- Zn₃PI₃ (space group Pm), -3.6% uniaxial strain along [100], other dimensions held: LDA calculated direct band gap 1.797 eV
- V4Rh4Ga2BiSb (space group I-4), on the lattice of Nb4Rh4Ga2BiSb: HSE06 calculated direct band gap 1.219 eV